Calculations on aqueous [SiF5(H2O)]⁻ (octahedral, singlet) with ωB97M-V/SMD//B3LYP-D4 with 12 explicit outer waters yield a sum of IAO charges on the outer-shell water molecules of 0.02 e.

Calculations on [Cu(C₄H₅NO₄)(H₂O)]⁻ in aqueous solution (T-shaped, singlet, ligand bound by 1 amine N and 1 carboxyl O; ligand, in any protonation state: iminodiacetate) with ωB97M-V/SMD//B3LYP-D4 with 12 explicit outer waters yield a sum of IAO charges on the outer-shell water molecules of -0.39 e.